First-principles data

DFT (r2SCAN) predicts that Nb6FeSn (space group Pm-3) has a mean atoms-in-molecules (AIM) basin volume for Nb of 17.2 Å^3, a mean atoms-in-molecules (AIM) basin volume for Fe of 16.2 Å^3 and a mean atoms-in-molecules (AIM) basin volume for Sn of 22.0 Å^3.
r2SCAN+rVV10 predicts that LiCeSb2 (space group P4/nmm) has a mean atoms-in-molecules (AIM) basin volume for Li of 3.8 Å^3, a mean atoms-in-molecules (AIM) basin volume for Ce of 22.6 Å^3 and a mean atoms-in-molecules (AIM) basin volume for Sb of 37.6 Å^3.
r2SCAN+U predicts that V<sub>3</sub>Na<sub>3</sub>O<sub>8</sub> (space group C2/m) has a mean atoms-in-molecules (AIM) basin volume for Na of 8.6 Å^3, a mean atoms-in-molecules (AIM) basin volume for V of 7.7 Å^3 and a mean atoms-in-molecules (AIM) basin volume for O of 15.9 Å^3.
DFT (r2SCAN) gives CuLiNa<sub>2</sub>F<sub>6</sub> (space group P2<sub>1</sub>/c) a mean atoms-in-molecules (AIM) basin volume for Na of 8.0 Å^3, a mean atoms-in-molecules (AIM) basin volume for Li of 2.9 Å^3, a mean atoms-in-molecules (AIM) basin volume for Cu of 6.9 Å^3 and a mean atoms-in-molecules (AIM) basin volume for F of 13.6 Å^3.
r2SCAN+U predicts that Ca2Mo3O8 (space group P-1) has a mean atoms-in-molecules (AIM) basin volume for Ca of 12.6 Å^3, a mean atoms-in-molecules (AIM) basin volume for Mo of 11.0 Å^3 and a mean atoms-in-molecules (AIM) basin volume for O of 14.5 Å^3.
DFT (r2SCAN) gives BiTi<sub>5</sub> (space group P-62m) a mean atoms-in-molecules (AIM) basin volume for Ti of 16.3 Å^3 and a mean atoms-in-molecules (AIM) basin volume for Bi of 28.6 Å^3.
DFT (r2SCAN) predicts that Al<sub>4</sub>IrSc<sub>5</sub> (space group P4/mmm) has a mean atoms-in-molecules (AIM) basin volume for Sc of 11.9 Å^3, a mean atoms-in-molecules (AIM) basin volume for Ir of 27.1 Å^3 and a mean atoms-in-molecules (AIM) basin volume for Al of 24.9 Å^3.
DFT (r2SCAN) gives Ni<sub>2</sub>Mn<sub>3</sub> (space group P4/mmm) a mean atoms-in-molecules (AIM) basin volume for Mn of 12.3 Å^3 and a mean atoms-in-molecules (AIM) basin volume for Ni of 13.8 Å^3.
r2SCAN+U predicts that NiTlK<sub>2</sub>F<sub>6</sub> (space group R-3) has a mean atoms-in-molecules (AIM) basin volume for K of 19.4 Å^3, a mean atoms-in-molecules (AIM) basin volume for Tl of 20.6 Å^3, a mean atoms-in-molecules (AIM) basin volume for Ni of 8.9 Å^3 and a mean atoms-in-molecules (AIM) basin volume for F of 15.2 Å^3.
r2SCAN+rVV10 predicts that AsSe<sub>5</sub> (space group Cm) has a mean atoms-in-molecules (AIM) basin volume for As of 18.0 Å^3 and a mean atoms-in-molecules (AIM) basin volume for Se of 25.8 Å^3.
r2SCAN+rVV10 predicts that BiF<sub>3</sub> (space group Imm2) has a mean atoms-in-molecules (AIM) basin volume for Bi of 17.3 Å^3 and a mean atoms-in-molecules (AIM) basin volume for F of 12.9 Å^3.
r2SCAN+rVV10 predicts that C<sub>4</sub>H<sub>6</sub>I<sub>2</sub>S<sub>3</sub> (space group P2<sub>1</sub>/c) has a mean atoms-in-molecules (AIM) basin volume for C of 9.3 Å^3, a mean atoms-in-molecules (AIM) basin volume for H of 6.3 Å^3, a mean atoms-in-molecules (AIM) basin volume for S of 25.4 Å^3 and a mean atoms-in-molecules (AIM) basin volume for I of 44.8 Å^3.
DFT (r2SCAN) gives IrNi<sub>3</sub>Y<sub>2</sub>Ge<sub>4</sub> (space group P-4m2) a mean atoms-in-molecules (AIM) basin volume for Y of 14.9 Å^3, a mean atoms-in-molecules (AIM) basin volume for Ni of 14.3 Å^3, a mean atoms-in-molecules (AIM) basin volume for Ir of 21.7 Å^3 and a mean atoms-in-molecules (AIM) basin volume for Ge of 16.8 Å^3.
DFT (r2SCAN) gives CuWTa<sub>2</sub> (space group P4/mmm) a mean atoms-in-molecules (AIM) basin volume for Ta of 15.2 Å^3, a mean atoms-in-molecules (AIM) basin volume for W of 18.7 Å^3 and a mean atoms-in-molecules (AIM) basin volume for Cu of 14.8 Å^3.
r2SCAN+rVV10 predicts that C16H18Cu4I4N6 (space group P-1) has a mean atoms-in-molecules (AIM) basin volume for Cu of 13.6 Å^3, a mean atoms-in-molecules (AIM) basin volume for C of 8.8 Å^3, a mean atoms-in-molecules (AIM) basin volume for N of 14.3 Å^3, a mean atoms-in-molecules (AIM) basin volume for H of 6.2 Å^3 and a mean atoms-in-molecules (AIM) basin volume for I of 47.7 Å^3.
r2SCAN+U predicts that CaMn2O4 (space group Pnma) has a mean atoms-in-molecules (AIM) basin volume for Ca of 10.7 Å^3, a mean atoms-in-molecules (AIM) basin volume for Mn of 8.0 Å^3 and a mean atoms-in-molecules (AIM) basin volume for O of 12.0 Å^3.
DFT (r2SCAN) predicts that Ni<sub>7</sub>Mn<sub>3</sub>Ge<sub>2</sub> (space group I4/mmm) has a mean atoms-in-molecules (AIM) basin volume for Mn of 10.2 Å^3, a mean atoms-in-molecules (AIM) basin volume for Ni of 11.8 Å^3 and a mean atoms-in-molecules (AIM) basin volume for Ge of 13.9 Å^3.
r2SCAN+U+rVV10 predicts that Fe<sub>2</sub>TlCs<sub>3</sub>Cl<sub>8</sub> (space group C2) has a mean atoms-in-molecules (AIM) basin volume for Cs of 39.4 Å^3, a mean atoms-in-molecules (AIM) basin volume for Tl of 31.1 Å^3, a mean atoms-in-molecules (AIM) basin volume for Fe of 13.2 Å^3 and a mean atoms-in-molecules (AIM) basin volume for Cl of 33.9 Å^3.
DFT (r2SCAN) gives TaCo2B2 (space group P21/m) a mean atoms-in-molecules (AIM) basin volume for Ta of 11.9 Å^3, a mean atoms-in-molecules (AIM) basin volume for Co of 10.2 Å^3 and a mean atoms-in-molecules (AIM) basin volume for B of 7.9 Å^3.
DFT (r2SCAN) gives Sn<sub>4</sub>AlAu<sub>3</sub>Sr<sub>2</sub> (space group P-4m2) a mean atoms-in-molecules (AIM) basin volume for Sr of 20.1 Å^3, a mean atoms-in-molecules (AIM) basin volume for Au of 28.8 Å^3, a mean atoms-in-molecules (AIM) basin volume for Al of 14.7 Å^3 and a mean atoms-in-molecules (AIM) basin volume for Sn of 26.9 Å^3.
DFT (r2SCAN) predicts that FeHf (space group Pm-3m) has a mean atoms-in-molecules (AIM) basin volume for Hf of 13.8 Å^3 and a mean atoms-in-molecules (AIM) basin volume for Fe of 17.0 Å^3.
DFT (r2SCAN) predicts that TaZrN (space group P4/nmm) has a mean atoms-in-molecules (AIM) basin volume for Zr of 12.5 Å^3, a mean atoms-in-molecules (AIM) basin volume for Ta of 18.4 Å^3 and a mean atoms-in-molecules (AIM) basin volume for N of 12.5 Å^3.
DFT (r2SCAN) gives ZnNiSb (space group F-43m) a mean atoms-in-molecules (AIM) basin volume for Ni of 13.8 Å^3, a mean atoms-in-molecules (AIM) basin volume for Zn of 13.6 Å^3 and a mean atoms-in-molecules (AIM) basin volume for Sb of 23.5 Å^3.
DFT (r2SCAN) predicts that CsBr<sub>2</sub>F<sub>7</sub> (space group P2<sub>1</sub>/c) has a mean atoms-in-molecules (AIM) basin volume for Cs of 35.6 Å^3, a mean atoms-in-molecules (AIM) basin volume for Br of 18.6 Å^3 and a mean atoms-in-molecules (AIM) basin volume for F of 16.4 Å^3.
DFT (r2SCAN) gives ordered CuSn<sub>0.5</sub>Si<sub>0.5</sub>As<sub>2</sub> (space group I-4) a mean atoms-in-molecules (AIM) basin volume for Cu of 15.6 Å^3, a mean atoms-in-molecules (AIM) basin volume for Sn of 24.4 Å^3, a mean atoms-in-molecules (AIM) basin volume for Si of 14.7 Å^3 and a mean atoms-in-molecules (AIM) basin volume for As of 26.4 Å^3.
DFT (r2SCAN) gives ordered K<sub>1.5</sub>Li<sub>0.5</sub>ZnH<sub>4</sub> (space group P-3m1) a mean atoms-in-molecules (AIM) basin volume for K of 20.9 Å^3, a mean atoms-in-molecules (AIM) basin volume for Li of 4.0 Å^3, a mean atoms-in-molecules (AIM) basin volume for Zn of 16.7 Å^3 and a mean atoms-in-molecules (AIM) basin volume for H of 12.5 Å^3.
DFT (r2SCAN) gives Y12Fe2In3 (space group I4/mmm) a mean atoms-in-molecules (AIM) basin volume for Y of 23.0 Å^3, a mean atoms-in-molecules (AIM) basin volume for Fe of 29.8 Å^3 and a mean atoms-in-molecules (AIM) basin volume for In of 46.7 Å^3.
DFT (r2SCAN) predicts that Ag<sub>2</sub>CaSr<sub>4</sub> (space group P2<sub>1</sub>/m) has a mean atoms-in-molecules (AIM) basin volume for Sr of 30.3 Å^3, a mean atoms-in-molecules (AIM) basin volume for Ca of 38.6 Å^3 and a mean atoms-in-molecules (AIM) basin volume for Ag of 58.4 Å^3.
DFT (r2SCAN) gives Na<sub>3</sub>Al<sub>2</sub>P<sub>2</sub>O<sub>8</sub>F<sub>3</sub> (space group Cmc2<sub>1</sub>) a mean atoms-in-molecules (AIM) basin volume for Na of 8.6 Å^3, a mean atoms-in-molecules (AIM) basin volume for Al of 3.1 Å^3, a mean atoms-in-molecules (AIM) basin volume for P of 2.6 Å^3, a mean atoms-in-molecules (AIM) basin volume for O of 14.9 Å^3 and a mean atoms-in-molecules (AIM) basin volume for F of 14.3 Å^3.
DFT (r2SCAN) predicts that Mn<sub>2</sub>ScB<sub>6</sub> (space group Immm) has a mean atoms-in-molecules (AIM) basin volume for Sc of 10.4 Å^3, a mean atoms-in-molecules (AIM) basin volume for Mn of 8.6 Å^3 and a mean atoms-in-molecules (AIM) basin volume for B of 8.5 Å^3.
DFT (r2SCAN) gives SnIn<sub>5</sub> (space group C2/m) a mean atoms-in-molecules (AIM) basin volume for In of 26.6 Å^3 and a mean atoms-in-molecules (AIM) basin volume for Sn of 29.3 Å^3.
r2SCAN+rVV10 predicts that InAuTe<sub>2</sub> (space group Pbcn) has a mean atoms-in-molecules (AIM) basin volume for Au of 30.1 Å^3, a mean atoms-in-molecules (AIM) basin volume for In of 23.2 Å^3 and a mean atoms-in-molecules (AIM) basin volume for Te of 37.1 Å^3.